DFT results

We ran r²SCAN+rVV10 on an isolated slab with 8 metal-atom layers built from bulk ferroelectric Pca21 ZrO2 in the (101) orientation (polar axis c, with 1 × (3 O replaced by 2 N) on each face per 37 Å² cell, faces named by its polarization as cut) (remark: not checked against measurements) and found that its total energy of the corresponding bulk phase relative to the bulk m-phase (P21/c) is 34.8 meV per cation.